First-principles data

Si(100)-(2×1) saturated with coadsorbed NH2 and H (one of each per dimer, NH2 in a same-side arrangement along the row), etch step (*Si)2(*SiH)Si(NH2) + H2O(g) + H2O(g) → (*Si)2(*SiH)Si(OH) + H2O(g) + NH3(g) (H2O replacing NH2, with a second H2O as the proton's relay), 1.18 nm² cell by r2SCAN+rVV10 => change in perpendicular dipole moment per cell from the starting surface to the end of the step (positive towards the vacuum, any evolved gas removed) 0.03 e Å
(101)-oriented α-cristobalite SiO2 with 4.9 single surface silanol groups per square nanometer, etch step (*O)3SiBr + HCl(g) → (*O)2SiBrCl + *OH (HCl breaking the Si-O back bond), 1.63 nm² cell by r2SCAN+rVV10 => change in outward dipole moment per cell from the initial surface to the adsorbed products 0.02 e Å
dimerized Si0.5Ge0.5(100)-(2×1) with all dimer atoms singly capped by hydrogen, etch step (*Si)Si(OH)3 + H2O(g) → *SiH + Si(OH)4(g) (H2O breaking the last Si-Si back bond; once the site has reacted with 2 H2O), at the Si that starts bonded to O at 1.63, O at 1.64, O at 1.65 and Si at 2.36 Å, whose 2.36 Å bond breaks, 1.22 nm² cell by r2SCAN+rVV10 (remark: may include the relief of strain in an etched pit; one random arrangement of the alloy) => change in perpendicular dipole moment per cell from the starting surface to the end of the step (positive towards the vacuum, any evolved gas removed) 0.06 e Å
H-saturated Si(001)-(2×1) surface, neutral Pb atom on Si's site, 2.36 nm² cell by r2SCAN+rVV10 => change in the cell's outward dipole (with Pb in the sixth atomic layer, from the slab with Pb in the ninth atomic layer) 0.00 e Å
clean AlN(10-10), etch step CH3F(g) → CH3 (on 1 N) + F (on 1 Al) (CH3F breaking its C-F bond), 0.93 nm² cell by r2SCAN+rVV10 => change in outward dipole moment per cell from the initial surface to the adsorbed products -0.17 e Å
clean Si(001)-2×1, with its top layer of P, neutral Sn atom on Si's site, 2.36 nm² cell by r2SCAN+rVV10 (remark: includes a rearrangement of the surface) => change in the cell's outward dipole (with Sn in the third atomic layer (under a dimer row), from the slab with Sn in the ninth atomic layer) 0.00 e Å
Ge(100)-(2×1), with one H on each dimer atom, etch step (*Ge)2(*GeH)GeH + H2O(g) + H2O(g) → (*Ge)(*GeH)GeH(OH) + *GeH + H2O(g) (H2O breaking the Ge-Ge back bond, with a second H2O as the proton's relay), 1.28 nm² cell by r2SCAN+rVV10 => out-of-plane dipole change per cell at the transition state (relative to the surface before reaction, positive outwards) 0.10 e Å, change in perpendicular dipole moment per cell from the starting surface to the end of the step (positive towards the vacuum, any evolved gas removed) -0.22 e Å
β-phase Si3N4 (0001) surface functionalized with chlorine at 6.0 atoms/nm² and NH at 6.0 groups/nm², etch step (*N)2(*NH)SiCl + HF(g) + NH3(g) → (*N)2(*NH)SiF + HCl(g) + NH3(g) (HF replacing Cl, with NH3 as the proton's relay), 1.50 nm² cell by r2SCAN+rVV10 => change in perpendicular dipole moment per cell from the starting surface to the end of the step (positive towards the vacuum, any evolved gas removed) 0.00 e Å
OH- and H-covered (10-10) face of GaN (one OH on each topmost gallium, one H on each topmost nitrogen), etch step *Ga + *OH + HBr(g) → *Ga-Br + H2O(g) (HBr turning OH into H2O), 0.99 nm² cell by r2SCAN+rVV10 => change in perpendicular dipole moment per cell from the starting surface to the end of the step (positive towards the vacuum, any evolved gas removed) -0.14 e Å
fluorinated β-Ga2O3(010), with 2.9 terminal F and 8.7 bridging F per nm², etch step *GaF2 + HCl(g) → *GaF2-Cl + H (on 1 F) (HCl splitting its H-Cl bond), at a site with one Ga that starts bonded to F at 1.75, F at 1.99, O at 1.87, O at 1.87 and O at 2.05 Å, 1.37 nm² cell by r2SCAN+rVV10 (remark: the path only exchanges a proton, and ends with the molecule whole; the surface is metastable, as it has a lower form) => out-of-plane dipole change per cell at the transition state (relative to the surface before reaction, positive outwards) 0.19 e Å, change in outward dipole moment per cell from the initial surface to the adsorbed products 0.23 e Å
chlorinated α-Al2O3(0001) surface with 5.1 terminal Cl/nm² and 5.1 bridging OH/nm², etch step *AlCl + *O + HF(g) + HF(g) → *AlCl-F + *O-H + HF(g) (HF splitting its H-F bond over AlCl and O, with a second HF as the proton's relay), 1.37 nm² cell by r2SCAN+rVV10 => change in perpendicular dipole moment per cell from the starting surface to the end of the step (positive towards the vacuum, any evolved gas removed) -0.07 e Å
H-terminated 4H-SiC(000-1), reaction Al(CH3)3(g) + H* → Al(CH3)2* + CH4(g) (exchange with a surface group; the two bonds swap partners) at a surface C atom, 0.98 nm² cell by r2SCAN+rVV10 => surface-normal dipole of the simulation cell at the TS minus that of the surface before reaction (positive outwards) -0.23 e Å, net change over the step in the simulation cell's out-of-plane dipole (positive outwards, initial surface to final surface, any gas-phase product removed) -0.12 e Å
pristine wurtzite ZnO(10-10), etch step CH3Cl(g) → CH3 (on 1 O) + Cl (on 2 Zn) (CH3Cl breaking its C-Cl bond), 1.34 nm² cell by r2SCAN+rVV10 => change in outward dipole moment per cell from the initial surface to the adsorbed products -0.02 e Å